Computed values

| compound | symmetry | case | functional | calculated bandgap [eV] | lab value |
|---|---|---|---|---|---|
| ZrMo2O8 (zirconium molybdate) | - | sheet | PBE+U | 3.46 | - |
| SnGe3Si12 | R3m | (0001) biaxial strain, ε = +0.75% | r2SCAN meta-GGA | 0.18 | - |
| Fe2Co2PtNi | Amm2 | (001) biaxial strain, ε = -1% | DFT (PBE) | 0.00 | - |
| antifluorite lithium selenide | Fm-3m | - | PBE+D4 | 2.94 | - |
| thortveitite-type indium germanate | - | +1% [001] uniaxial strain | GW (G0W0@PBE) | 3.70 | unstrained In2Ge2O7 (C2/m): band gap = 4.43 eV |
| HfTi4C2N3 | R3m | (0001) biaxial strain, ε = -0.5% | vdW-DF2 | 0.00 | - |
| SiGe | Pmma | (001) biaxial strain, ε = +0.5% | HSE06@PBE | 0.86 | Si0.5Ge0.5 (alloy, amorphous): optical gap = 1.43 eV (film, hydrogenated a-Si,Ge:H, about 50 at.% Ge, magnetron sputtered, Tauc plot) |
| η2-AlCu | - | -1.2% [001] uniaxial strain | DFT-LDA | 0.00 | unstrained AlCu (C2/m): band gap = 0 eV (metallic, no gap) |